Calculated properties

| Compound | Space group | System | Theory | Remark | Result |
|---|---|---|---|---|---|
| MnCo3N | Pm-3m | transition: Curie | PBE linear response, mean field | - | Curie temperature TC in the mean-field approximation (linear-response method) 1257 K |
| Cd(OH)2·H2O | Cm | - | r²SCAN+D4 | - | V/N 8.8 Å^3/atom |
| inverse spinel Mn2FeO4 | Imma | - | PBE+U | - | V/N 11.6 Å^3/atom |
| MgSO₄ (magnesium sulfate) | No. 148 | - | r²SCAN+rVV10 | - | net spin moment 0.00 μB per atom |
| CaO₃(BrO₃) | No. 9 | - | DFT-r2SCAN | the magnetic order is undecided | largest site-resolved magnetic moment 0.30 μB; saturation magnetic polarisation Js 0.00 T; energy change from FM to the most stable non-FM ordering 0.0 meV per magnetic atom |
| LiInHfO4 | Imma | - | DFT-r2SCAN | - | crystal density 6.68 g/cm3; ΔE vs. competing phases 108 meV atom⁻¹; atomisation energy per atom 5.76 eV atom⁻¹ |
| CaRuGe | No. 129 | - | PBEsol, at 300 K with vibrations | - | finite-temperature volume V at room temperature (DFT-PBEsol, vibrations included) 20.38 Å^3/atom |
| K6RuAs4 | P63mc | - | DFT-r2SCAN | - | V/N 33.5 Å^3/atom |
| CdCo₃S₄ | No. 215 | - | DFT-r2SCAN | - | E_form -0.54 eV atom⁻¹ |
| BaGa₂Se₄ | No. 97 | - | DFT-HSE06 | - | calculated smallest valence-to-conduction band separation at the same k-point 3.11 eV |
| Mo6Ir | R-3 | - | DFT-r2SCAN | - | modulus of elasticity in shear 106 GPa; Young's modulus E 284 GPa |
| Ca₅Si₂N₆ | No. 8 | - | DFT-r2SCAN | - | crystal density 3.08 g/cm3; atomisation energy per atom 5.07 eV atom⁻¹ |